Calculated properties

Crystal, System, Theory, Remark, Result
"TiN (100), bare", "reaction [C2H5S]* + Ru(tmm)(CO)3 → [C2H5S]Ru(tmm)(CO)2* + CO (Ru(tmm)(CO)3 = tricarbonyl(trimethylenemethane)ruthenium) at a full inhibitor layer of diethyl sulfide (bound by Et2S → C2H5S* + C2H5*; 2.2 per nm²), at a gas pressure of 10 Pa, in a 1.78 nm² simulation cell", transition-state theory on r2SCAN+rVV10, not checked against measurements; a higher saddle may lie on the way; an unconfirmed saddle; other bonds change too; with estimated vibrations, "log10 kr (reverse reaction, kr in s⁻¹) at 250 °C 2.3"
clean W(110) surface, "reaction C4H10N* + H2 → BuNH2 + H* at a full inhibitor layer of butylamine (bound by BuNH2 → C4H10N* + ½ H2; 6.1 per nm²), at a gas pressure of 10 Pa, in a 1.48 nm² simulation cell", transition-state theory on optB88-vdW//r2SCAN+rVV10, r2SCAN+rVV10 missed its lab check on layers' densities and losses; a higher saddle may lie on the way, "log10 kr (reverse reaction, kr in s⁻¹) at 250 °C 11.6; log10 of the reaction probability at 250 °C -8.5"